DFT results

- non-crystalline SiO₂ carrying 4.1 fluorine atoms per nm² of surface, C atom (in C2H6Al; bonded to 3 H and Al; one of 2 alike) of reacted AlMe3 (split into C2H6Al (on F and O) and CH3 (on Si)), adsorbed at an areal density of 0.69/nm²: PBEsol ΔSCF on r2SCAN+rVV10 geometries (remark: its lab check passed, but had no case like this; one small patch, and a learned potential made the glass; the surface is metastable, as it has a lower form; other products may be lower) C 1s BE (vs. E_vac of the adsorbate-free surface, one-point calibration to experiment) 289.62 eV
- pristine am-InGaZnO₄ surface, C atom (bonded to 3 F and C; C-F 1.33 to 1.39 Å, C-C 1.51 Å) of intact adsorbed hexafluoroacetylacetone (enol), adsorbed at an areal density of 0.86/nm²: r2SCAN ΔSCF on r2SCAN+rVV10 geometries (remark: its lab check passed, but had no case like this; one small patch, and a learned potential made the glass; at best metastable, as a reacted form is lower; a bond of the surface opens) C 1s BE (vs. E_vac of the adsorbate-free surface, one-point calibration to experiment) 298.19 eV
- Mo(110) with half a monolayer of O adsorbed at three-fold hollows in a (2×1) pattern, C atom (in CH3S; bonded to 3 H and S) of reacted MeSH (split into CH3S (on Mo) and H (on Mo)), adsorbed at an areal density of 0.89/nm²: r2SCAN ΔSCF on r2SCAN+rVV10 geometries (remark: its lab check passed, but had no case like this; other products may be lower) BE(C 1s) relative to the Fermi edge with single-line experimental calibration 284.55 eV
- adsorbate-free Ir (111) facet, C atom (in CH3N; bonded to 3 H and N) of the adsorbed product of the step NMe2* → NMe* + CH3* (earlier: NMe2 is adsorbed alone), adsorbed at an areal density of 0.98/nm²: RPBE ΔSCF on r2SCAN+rVV10 geometries (remark: its lab check passed, but had no case like this; the product may have lower forms) BE(C 1s) relative to the Fermi edge with single-line experimental calibration 285.04 eV
- bare α-Al2O3(0001), C atom (in C9H24HfN3; bonded to 2 H, N and C; C-N 1.49 Å, C-C 1.52 Å; one of 2 alike) of the adsorbed product of the step Hf(NEtMe)4 → Hf(NEtMe)3* + NEtMe*, coverage 0.73 per nm²: HSE06 ΔSCF on r2SCAN+rVV10 geometries (remark: its lab check passed, but had no case like this; the product may have lower forms) C 1s BE (vs. E_vac of the adsorbate-free surface, one-point calibration to experiment) 290.81 eV
- TiN(111), with a full layer of O in the places of the next N, and H on one O in three, C atom (in C6H16N, which has no bond to the surface; bonded to 2 H, N and C; one of 3 alike) of reacted NEt3 (turned into C6H16N (with H from the slab, with no bond to the surface)), coverage 1.08 per nm²: PBEsol ΔSCF on r2SCAN+rVV10 geometries (remark: its lab check passed, but had no case like this; an idealized termination; other products may be lower; the hole is probably overscreened in this small cell; a charge-transfer final state, so the main line may lie higher) BE(C 1s) relative to the Fermi edge with single-line experimental calibration 287.73 eV
- surface-hydroxylated m-HfO₂(-111) (2.3 OH_t and 2.3 OH_br per nm²), C atom (in C13H17HfO; bonded to 3 C and Hf; one of 2 alike) of the adsorbed product of the step O-H* + Hf(MeCp)2Me(OMe) → O-Hf(MeCp)2(OMe)* + CH4, adsorbed at an areal density of 0.76/nm²: HSE06 ΔSCF on r2SCAN+rVV10 geometries (remark: its lab check passed, but had no case like this; the product may have lower forms) C 1s BE (vs. E_vac of the adsorbate-free surface, one-point calibration to experiment) 290.03 eV
- bare RuAl(110), C atom (bonded to 3 H and O; C-O 1.42 Å; one of 3 alike) of intact adsorbed Ti(OMe)4, coverage 1.00 per nm²: r2SCAN ΔSCF on r2SCAN+rVV10 geometries (remark: its lab check passed, but had no case like this) BE(C 1s) relative to the Fermi edge with single-line experimental calibration 285.92 eV
- adsorbate-free Ru (0001) facet, C atom (bonded to H and 2 C, and to Ru of the surface; one of 4 alike) of intact adsorbed benzotriazole, adsorbed at an areal density of 0.99/nm²: PBEsol ΔSCF on r2SCAN+rVV10 geometries (remark: its lab check passed, but had no case like this) BE(C 1s) relative to the Fermi edge with single-line experimental calibration 284.40 eV
- adsorbate-free W (110) facet, C atom (in C8H8O2Ru; bonded to 2 H and 2 C; one of 2 alike) of reacted tricarbonyl(1,3-cyclohexadiene)ruthenium (split into C8H8O2Ru (on W) and CO (on W)), adsorbed at an areal density of 0.88/nm²: RPBE ΔSCF on r2SCAN+rVV10 geometries (remark: its lab check passed, but had no case like this; other products may be lower; a charge-transfer final state, so the main line may lie higher) BE(C 1s) relative to the Fermi edge with single-line experimental calibration 284.57 eV
- H/Si(100)-(2×1) (1 ML, one H per dimer atom), C atom (in CH3O; bonded to 3 H and O) of reacted HCHO (turned into CH3O (with H from the slab, on Si)), adsorbed at an areal density of 0.85/nm²: PBEsol ΔSCF on r2SCAN+rVV10 geometries (remark: other products may be lower) C 1s BE (vs. E_vac of the adsorbate-free surface, one-point calibration to experiment) 290.79 eV
- bare CoSi2(111), ending in a Si-Co-Si trilayer, C atom (bonded to 3 H and Si; one of 3 alike) of intact adsorbed SiMe3(NMe2), coverage 0.91 per nm²: r2SCAN ΔSCF on r2SCAN+rVV10 geometries (remark: its lab check passed, but had no case like this; the hole is probably overscreened in this small cell) BE(C 1s) relative to the Fermi edge with single-line experimental calibration 284.32 eV
- a-Si₃N₄ with 4.3 NH₂/nm² and 4.3 NH/nm², C atom (in C6O6W; bonded to O and W; 1.7 Å above the adsorbate-free surface's top heavy atom; one of 4 alike) of reacted W(CO)6 (inserted into a surface Si-N bond), adsorbed at an areal density of 0.86/nm²: HSE06 ΔSCF on r2SCAN+rVV10 geometries (remark: its lab check passed, but had no case like this; one small patch, and a learned potential made the glass; the surface is metastable, as it has a lower form; other products may be lower) C 1s BE (vs. E_vac of the adsorbate-free surface, one-point calibration to experiment) 290.75 eV
- adsorbate-free Cu (111) facet, C atom (bonded to O and W; one of 4 alike) of intact adsorbed W(CO)6, adsorbed at an areal density of 1.14/nm²: r2SCAN ΔSCF on r2SCAN+rVV10 geometries (remark: its lab check passed, but had no case like this; at best metastable, as a reacted form is lower) BE(C 1s) relative to the Fermi edge with single-line experimental calibration 286.31 eV